Computed values

Crystal; System; Method; Remark; Result
hydroxylated anatase TiO₂(001) at a terminal OH coverage of 4.7 nm⁻²; "surface O atom (bonded to H and Ti, and to Ti of the adsorbate; 0.3 Å above the adsorbate-free surface's top heavy atom) beside the adsorbed product of the step O-H* + TiBr4 → O-TiBr3* + HBr, coverage 0.78 per nm²"; PBEsol ΔSCF on r²SCAN+rVV10 geometries; "its lab check passed, but had no case like this; the real surface's full reconstruction is left out; the product may have lower forms"; "O 1s binding energy (referenced to the vacuum level of the adsorbate-free surface, calibrated to one measured line) 537.26 eV; O 1s binding energy shift relative to the substrate peak 1.58 eV"
clean wz-ZnO(10-10) surface; "surface O atom (bonded to 2 Zn, and to W of the adsorbate; level with the adsorbate-free surface's top heavy atom) beside the adsorbed product of the step WF5* → WF4* + F* (earlier: WF6 dissociates at its bond to F), coverage 0.75 per nm²"; PBEsol ΔSCF on r²SCAN+rVV10 geometries; "its lab check passed, but had no case like this; the product may have lower forms; less sure, as electrons probably drifted into a level that the hole pulls down"; "O 1s binding energy (referenced to the vacuum level of the adsorbate-free surface, calibrated to one measured line) 536.54 eV; O 1s binding energy shift relative to the substrate peak 0.92 eV"
α-cristobalite SiO2(101) with 4.9 single silanols per nm²; "surface O atom (bonded to Si, and to Cu of the adsorbate; 0.4 Å below the adsorbate-free surface's top heavy atom) beside the adsorbed product of the step O-Cu(hfac)* + HCOOH → O-Cu(O2CH)* + Hhfac (earlier: Cu(hfac)2 binds at O-H and loses hfac as Hhfac), coverage 0.61 per nm²"; r²SCAN ΔSCF on r²SCAN+rVV10 geometries; "its lab check passed, but had no case like this; the product may have lower forms"; "O 1s binding energy (referenced to the vacuum level of the adsorbate-free surface, calibrated to one measured line) 536.24 eV; O 1s binding energy shift relative to the substrate peak -1.74 eV; initial-state contribution to the substrate-referenced oxygen 1s binding-energy shift -1.08 eV; relaxation contribution to the O 1s chemical shift with respect to the substrate peak -0.66 eV"
bare monoclinic HfO2(-111); "surface O atom (bonded to W of the adsorbate; 2.7 Å above the adsorbate-free surface's top heavy atom) beside the adsorbed product of the step WF5* → WF4* + F* (earlier: WF6 dissociates at its bond to F), coverage 0.76 per nm²"; HSE06 ΔSCF on r²SCAN+rVV10 geometries; "its lab check passed, but had no case like this; the product may have lower forms; less sure, as electrons probably drifted into a level that the hole pulls down"; "O 1s binding energy (referenced to the vacuum level of the adsorbate-free surface, calibrated to one measured line) 536.91 eV; O 1s binding energy shift relative to the substrate peak 1.43 eV"
hydroxyl-terminated α-Al₂O₃(0001) at a bridging OH coverage of 15.3 nm⁻²; "surface O atom (bonded to 2 Al, and to In of the adsorbate; level with the adsorbate-free surface's top heavy atom; one of 2 alike) beside the adsorbed product of the step O-H* + O-InMe2* → (O)2InMe* + CH4 (earlier: InMe3 binds at O-H and loses Me as CH4), coverage 0.73 per nm²"; PBEsol ΔSCF on r²SCAN+rVV10 geometries; "its lab check passed, but had no case like this; the product may have lower forms"; "O 1s binding energy (referenced to the vacuum level of the adsorbate-free surface, calibrated to one measured line) 533.74 eV; O 1s binding energy shift relative to the substrate peak -0.60 eV"
hydroxylated monoclinic ZrO₂ (-111) facet with 4.5 μ-OH groups per nm²; "surface O atom (bonded to H and Zr, and to Zr of the adsorbate; 0.2 Å above the adsorbate-free surface's top heavy atom) beside intact adsorbed Zr(NMe2)4, coverage 0.75 per nm²"; PBEsol ΔSCF on r²SCAN+rVV10 geometries; "its lab check passed, but had no case like this; a bond of the surface opens"; "O 1s binding energy (referenced to the vacuum level of the adsorbate-free surface, calibrated to one measured line) 536.30 eV; O 1s binding energy shift relative to the substrate peak 1.47 eV"
Ru(0001), with a quarter layer of O in hcp hollows (2×2); O atom (bonded to N) of intact adsorbed Co(CO)3(NO), coverage 0.99 per nm²; PBEsol ΔSCF on r²SCAN+rVV10 geometries; its lab check passed, but had no case like this; O 1s binding energy (referenced to the Fermi level, calibrated to one measured line) 532.72 eV
(2×1)-reconstructed Ge(100) surface with one Ge–OH and one Ge–H per dimer, all Ge–OH on the same side of the row; "surface O atom (bonded to H and Ge, and to Zn of the adsorbate; 0.1 Å below the adsorbate-free surface's top heavy atom) beside the adsorbed product of the step O-H* + ZnEt2 → O-ZnEt* + C2H6, coverage 0.78 per nm²"; HSE06 ΔSCF on r²SCAN+rVV10 geometries; "its lab check passed, but had no case like this; the product may have lower forms"; O 1s binding energy (referenced to the vacuum level of the adsorbate-free surface, calibrated to one measured line) 536.57 eV